Calculated properties

- clean Ru(0001), surface Ru atom (bonded to 9 Ru, and to C of the adsorbate; level with the adsorbate-free surface's top heavy atom; one of 3 alike) beside reacted Hf(MeCp)2Me(OMe) (split into C13H17HfO (on Ru) and CH3 (on Ru)), coverage 0.63 per nm²: r²SCAN ΔSCF on r²SCAN+rVV10 geometries (remark: its lab check passed, but had no case like this; other products may be lower) core-level Ru 3d5/2 binding energy (from the Fermi level, calibrated to one measured line) 279.70 eV, core-level Ru 3d5/2 binding-energy shift (relative to the substrate's own line) -0.29 eV, initial-state part of the Ru 3d5/2 shift (relative to the substrate's own line) -0.23 eV, final-state (screening) part of the Ru 3d5/2 shift (relative to the substrate's own line) -0.06 eV
- clean RuAl(110) surface, surface Ru atom (bonded to 6 Al and 4 Ru, and to Al of the adsorbate; level with the adsorbate-free surface's top heavy atom) beside intact adsorbed AlHMe2, coverage 1.00 per nm²: PBEsol ΔSCF on r²SCAN+rVV10 geometries (remark: its lab check passed, but had no case like this; partly dissociated, with a bond stretched by over 18%; its calibration, in a metal, may not carry over; at best metastable, as a reacted form is lower) core-level Ru 3d5/2 binding energy (from the Fermi level, calibrated to one measured line) 278.56 eV